Calculated properties

- ScB2N3 [No. 193], lattice fixed to that of AlB2N3: rev-vdW-DF2 mean distance to the nearest neighbour 1.501 Å, mean distance from the Sc site to its 3 nearest neighbours 1.967 Å
- TiO2-B, +2.4% biaxial strain in (010), no Poisson relaxation: GGA-PBEsol mean distance to the nearest neighbour 1.869 Å, shortest distance from Ti to its first shell of neighbours 1.783 Å, longest distance from Ti to its first shell of neighbours 2.197 Å
- Zn3Ag5 [No. 6], lattice fixed to that of Au3Ag5: GGA-PBEsol mean distance to the nearest neighbour 2.803 Å, mean distance from the Zn site to its 12 nearest neighbours 2.845 Å
- Ge2SSe, sheet, both in-plane lattice constants changed by +1%: GGA-PBEsol mean distance to the nearest neighbour 2.440 Å, height between the outermost atoms 2.485 Å, shortest distance from Se to its first shell of neighbours 2.513 Å, longest distance from Se to its first shell of neighbours 2.648 Å
- Ni6SbSe2 [No. 107], lattice fixed to that of Ni6SbTe2: LDA mean distance to the nearest neighbour 2.422 Å
- AgGaSeTe, sheet, lattice fixed to that of InGaSeTe: GGA-PBEsol mean distance to the nearest neighbour 2.501 Å, height between the outermost atoms 4.469 Å, mean distance from the Ag site to its 4 nearest neighbours 2.441 Å
- Ti2Pt2GeSi [No. 160], +2% biaxial strain in (11-20), no Poisson relaxation: GGA-PBEsol mean distance to the nearest neighbour 2.559 Å, shortest distance from Pt to its first shell of neighbours 2.543 Å, longest distance from Pt to its first shell of neighbours 2.644 Å
- Sr2Ti2Sb2OF2 [No. 139], lattice fixed to that of Sr2Ti2As2OF2: r²SCAN mean distance to the nearest neighbour 2.373 Å, mean distance from the Sb site to its 4 nearest neighbours 2.814 Å
- Zr3Sn [Fm-3m], on the lattice of Ti3Sn: GGA-PBEsol mean distance to the nearest neighbour 2.822 Å, mean distance from the Zr site to its 8 nearest neighbours 2.822 Å
- Ga3NPAs [No. 156], lattice fixed to that of Al3NPAs: r²SCAN mean distance to the nearest neighbour 2.171 Å, mean distance from the Ga site to its first shell of neighbours 2.246 Å
- LaBi2O4Cl [P4/mmm], +0.75% shear strain between [110] and [001]: GGA-PBEsol mean distance to the nearest neighbour 2.409 Å, shortest distance from La to its first shell of neighbours 2.474 Å, longest distance from La to its first shell of neighbours 2.477 Å
- Mo10Ge3Si3 [Fmm2], -3.6% uniaxial strain along [100], other dimensions held: GGA-PBE mean distance to the nearest neighbour 2.512 Å, shortest distance from Si to its first shell of neighbours 2.525 Å, longest distance from Si to its first shell of neighbours 2.742 Å